Calculated properties

Task: estimate the r2SCAN result for the Ru-Co-Pt-Ni compound RuCoPtNi [Pmmm].
Answer: density of states within about 0.2 eV of the Fermi level 0.573 states/eV per atom, mean Fermi velocity 4.180 10⁵ m/s, spin polarisation near the Fermi level -17.74 % and largest spin moment on one atom 2.141 μB